According to r2SCAN+rVV10, tetragonal (P42/nmc) Hf0.5Zr0.5O2:Gd with Gd at a cation-site fraction of 6.25% and compensating V_O at an O-site fraction of 1.56% (epitaxially strained to the (001) plane of the polar phase at -2% biaxial strain, in its own lowest-energy orientation, single Hf15Zr15Gd2O63 SQS) has a Q_Bader(Gd), mean of 2.22 e, a Q_Bader(Hf), mean of 2.72 e, a Q_Bader(Zr), mean of 2.70 e and a Q_Bader(O), mean of -1.36 e.